| Crystal | Symmetry | Functional | Cell volume per atom [Å^3/atom] |
|---|---|---|---|
| K2NaIrH6 | Fm-3m | HSE06 hybrid DFT | 13 |